DFT results

α-cristobalite SiO$_{2}$(101) with a single-silanol surface concentration of 4.9 × 10¹⁴ cm⁻², reaction O-AlMe2* + AcOH → O-AlMe(OAc)* + CH4 (co-reactant's ligand exchange; following O-H* + AlMe3 → O-AlMe2* + CH4; the grafted Al is bonded to one O and one OH of the surface), periodic cell with a 1.63 nm² cross section | r2SCAN+rVV10 | final-state Al–O bond length (new bond) 1.89 angstrom
hydroxylated monoclinic HfO2(-111), with 2.3 terminal OH and 2.3 bridging OH per nm², reaction O-AlMe(OiPr)* + H2O → O-Al(OH)(OiPr)* + CH4 (co-reactant's ligand exchange; following O-H* + AlMe2(OiPr) → O-AlMe(OiPr)* + CH4; the grafted Al is bonded to one O and one OH of the surface), 1.31 nm² cell | r2SCAN+rVV10 | bond distance of the new Al-O bond in the product state 1.70 angstrom